Simulation summary

Formula	System	Method	Remark	Result
gas-phase ion-pair process e⁻ + AsH(NH₂) → AsH⁺ + NH₂⁻ + e⁻	-	ωB97M-V//ωB97X-D3(BJ)	not checked against measurements	thermodynamic threshold (T = 0 K) 11.52 eV
Mn at the (11-21)[1-100] symmetric tilt grain boundary in hcp Ru	substituting for Ru, 1.19 solute atoms per nm²	PBEsol + Landauer transport	the same calculation in r2SCAN missed its lab check on pure metals' clean boundaries; the functionals differ widely on the added resistance; what a magnetic solute adds depends strongly on the functional; may not be converged	spin-up resistance-area product 0.847 fΩ m²; RA_↓ 0.872 fΩ m²